Computed values

With r²SCAN+rVV10, we obtain for a surface W atom (bonded to H and 10 W; level with the adsorbate-free surface's top heavy atom; one of 2 alike) beside the adsorbed product of the step BH3 → BH2* + H* on clean W(110) (coverage 0.88 per nm²) (remark: the product may have lower forms) a W–H bond length of 1.91 Å, a shortest W–W bond of 2.68 Å and a largest bonded W–W distance of 3.17 Å.